DFT results

Crystal	System	Method	Remark	Kinetic energy of the projectile at t = 63.2 fs [eV]	Kinetic energy of the projectile at t = 87.2 fs [eV]	Kinetic energy of the projectile at t = 111.2 fs [eV]	Kinetic energy of the projectile at t = 135.2 fs [eV]	Kinetic energy of the projectile at t = 183.2 fs [eV]	Kinetic energy of the projectile at t = 207.2 fs [eV]
Mo(110)-(2×1)-O, 0.5 ML O in threefold hollow sites	one impact of a neutral 25 eV Kr atom, θi = 0°, aimed at a spot 0.1 Å from the highest-lying Mo atom, trajectory line 1.77 Å from O lying 1.1 Å above the top and 1.78 Å from O lying 1.1 Å above the top, T = 0 K, depth counted down from the host's highest atom, negative above it	r2SCAN molecular dynamics	one trajectory, not a mean	2.59	2.98	3.12	3.09	3.23	3.24